formula	case	theory	remark	work function of the uncoated surface [eV]
bare θ-TaN(0001), ending in Ta	ordered monolayer of the thiol C4H10S (R-SH → RS* + ½ H2, R = butyl), 5.38 molecules per nm², 2 per cell	rev-vdW-DF2	not checked against measurements	5.28